crystal  symmetry  system  functional  Seebeck coefficient at 900 K and a carrier concentration of 1e+18 cm⁻³ [μV/K]  Seebeck coefficient at 900 K and a carrier concentration of 1e+19 cm⁻³ [μV/K]  Seebeck coefficient at 900 K and a carrier concentration of 1e+20 cm⁻³ [μV/K]  Seebeck coefficient at 900 K and a carrier concentration of 1e+21 cm⁻³ [μV/K]
NaBH<sub>4</sub> (sodium tetrahydroborate)  P4<sub>2</sub>/nmc  electron transport  HSE06 + SOC  -700  -503  -312  -151